[rev-vdW-DF2//r2SCAN+rVV10] fluorinated monoclinic ZrO2(-111), with 18.0 F per nm², reaction Zr* + 4 F* + 2 Ga(NMe2)3(g) → Zr vacancy + ZrF2(NMe2)2(g) + 2 GaF(NMe2)2(g) at a top Zr atom (originally bonded to 6 F; already out on the surface, 6.4 Å from its lattice site), in a rebuilt form of the surface, 1.33 nm² cell (remark: r2SCAN+rVV10 missed its lab check on which materials etch; the surface has many rebuilt forms, and lower ones may exist; the surface is metastable, as it has a lower form): overall reaction energy per removed atom = 2.85 eV
[rev-vdW-DF2] adsorbed HCl on Mo(321) with preadsorbed Cl at 7.2 atoms/nm², surface cell area 1.11 nm²: internal Cl-H bond length of the adsorbate = 1.30 Å
[HISS] beta-silicon nitride (P6_3/m), hydrogen–germanium complex (H_{i}–Ge_{Si}), overall spin moment 1 μB when the defect charge is -2, 0 μB when it is -3, metastable arrangement when it is -3 (remark: it has rearranged away from the named sites; one charge is never the lowest (negative U); the pair isn't bound at some charges; such values missed their lab check): vertical excitation energy from the defect level to the CBM, initial charge state -3 = 1.38 eV, vertical optical emission energy, defect to valence band, charge -3 before capture = 5.25 eV
[GGA-PBEsol] W grain-boundary diffusion in fcc Ir along the Σ5 (210)[001] symmetric tilt boundary (remark: the same calculation in r2SCAN missed its lab check): relative energy of substitutional W, referenced to the most stable W state there = 0.00 eV, energy difference between the substitutional W–vacancy pair on Ir sites and the most stable state of W there = 1.41 eV, ΔE_int for W (interstitial or interstitialcy, relative to the most stable W state there) = 1.92 eV